DFT results

hybrid DFT (HSE06) gives O on N's site next to Zr on Al's site in wurtzite AlN [P63mc] (charge 0, spin 1, about Cs symmetry, nucleus: Al with 4 N at 1.84 to 1.90 Å, 3.26 Å from the atom with the most spin, mean of 2 alike) (remark: the ground state is unsure; the sign means little, as η is near 1) an e²qQ/h of ²⁷Al of -2.59 MHz and an asymmetry parameter η of 0.98.